Computed values

Compound, Space group, Method, Result
AcMgTlH, P4/nmm, r2SCAN, maximum ρλ over the transport axes 31.9 ×10⁻¹⁶ Ω m²
ZnIn14Sn, #123, r2SCAN, "unscreened Drude plasma frequency ħω_p 8.93 eV; minimum principal-axis bare plasma energy ħω_p,min 8.28 eV; ħω of the lowest plasmon 11.17 eV; negative of the ratio of the real to the imaginary part of the permittivity at 633 nm 2.5; solar absorptance αs (opaque) 10 %; luminous transmittance of a 10 nm thick film 14 %"
AgBS2O8, #130, r2SCAN, bulk/shear modulus ratio 2.99; compressional wave velocity 3.91 km/s; shear wave velocity 1.88 km/s; average speed of sound 2.11 km/s; characteristic Debye temperature Θ 279 K; κ_min 0.84 W/mK
C4H5N, #62, r2SCAN+SOC, spin splitting ΔEVB 0.00 meV; valence-band linear Rashba/Dresselhaus spin-splitting coefficient 0.00 eV Å; magnitude of the conduction-band spin splitting 0.00 meV; SOC-induced spin-splitting parameter α (conduction band) 0.00 eV Å